1. monoclinic HfO2 (P21/c), Br on O's site, on the O site with 3 Hf neighbours at a mean 2.08 Å, net spin 0 μB at charge +5 and 1 μB at charge +4: r2SCAN meta-GGA (remark: it has rearranged away from the named sites; one charge is never the lowest (negative U); an unsure charge correction; one charge would lose its carrier to a band; from an extrapolated curve; such barriers missed their lab check, and real ones can be far lower) Eb (Marcus), electron capture, q = +5 1.75 eV